Within transition-state theory on optB88-vdW//r2SCAN+rVV10, H2 adsorbed on amorphous SiO2 with 4.1 OH per nm², carrying the product of O-H* + Mo(C6H6)2 → O-Mo(C6H6)(C6H6·H)* (1.45 nm² supercell, gas pressure 10 Pa) (remark: not checked against measurements; one patch of a glass that a learned potential made; the precursor's own reaction is doubtful; the slab has a lower form) is found to have a log10 θ_mol,eq (fractional, non-reactive) at 250 °C of -7.9.
HfCl4 adsorbed on a full inhibitor layer of isopropanol (bound by iPrOH → C3H7O* + ½ H2; 4.0 per nm²), less one molecule per cell, on clean (110) facet of W (1.48 nm² supercell, gas pressure 10 Pa) was studied in transition-state theory on r2SCAN+rVV10 (remark: not checked against measurements; with estimated vibrations), where its log10 θ_mol,eq (fractional, non-reactive) at 250 °C equals -9.9.
SiCl4 adsorbed on amorphous Al2O3 with 7.2 OH per 100 Å² of surface (1.11 nm² supercell, gas pressure 10 Pa) was studied in transition-state theory on ωB97M-V//r2SCAN+rVV10 (remark: not checked against measurements; includes a surface proton's move; one patch of a glass that a learned potential made; the slab has a lower form), where its log10 θ_mol,eq (fractional, non-reactive) at 250 °C equals -4.6.
Within transition-state theory on r2SCAN+rVV10, MoO2Cl2 adsorbed on a full inhibitor layer of CF3COOH (bound by CF3COOH + NH2* → C2O2F3* + NH3; 3.4 per nm²) on a-Si3N4 with 4.3 NH2/nm² and 4.3 NH/nm² (1.16 nm² supercell, gas pressure 10 Pa) (remark: not checked against measurements; one patch of a glass that a learned potential made; the slab has a lower form; with estimated vibrations) is found to have a log10 θ_mol,eq (fractional, non-reactive) at 400 °C of -7.5.
(cyclopentadienyl)tris(dimethylamido)hafnium adsorbed on a full inhibitor layer of pivalic acid (bound by tBuCOOH → C5H9O2* + ½ H2; 3.8 per nm²), less one molecule per cell, on bare Ru(0001) (1.57 nm² cell, gas at 10 Pa) was studied in transition-state theory on r2SCAN+rVV10 (remark: not checked against measurements; with estimated vibrations), where its log10 θ_mol,eq (fractional, non-reactive) at 250 °C equals -8.9.
Within transition-state theory on rev-vdW-DF2//r2SCAN+rVV10, MoO2Cl2 adsorbed on a full inhibitor layer of (dimethylamino)trimethylsilane (bound by SiMe3(NMe2) + H* → SiC3H9* + C2H7N; 3.0 per nm²) on hydroxylated m-ZrO2(-111) surface (4.5 bridging OH/nm²) (1.33 nm² supercell, gas pressure 10 Pa) (remark: not checked against measurements; with estimated vibrations) is found to have a log10 θ_mol,eq (fractional, non-reactive) at 400 °C of -11.5.
Bis(ethylcyclopentadienyl)ruthenium adsorbed on a full inhibitor layer of bis(dimethylamino)dimethylsilane (bound by SiMe2(NMe2)2 → SiC6H17N2* + ½ H2; 2.0 per nm²), less one molecule per cell, on clean (110) facet of Mo (1.54 nm² supercell, gas pressure 10 Pa) was studied in transition-state theory on r2SCAN+rVV10 (remark: not checked against measurements; with estimated vibrations), where its log10 θ_mol,eq (fractional, non-reactive) at 250 °C equals 0.0.
Within transition-state theory on HSE06-D3(BJ)//r2SCAN+rVV10, trichloro(cyclopentadienyl)hafnium adsorbed on amorphous HfO2 with 6.7 OH per 100 Å² of surface (1.19 nm² supercell, gas pressure 10 Pa) (remark: not checked against measurements; one patch of a glass that a learned potential made) is found to have a log10 θ_mol,eq (fractional, non-reactive) at 250 °C of 0.0.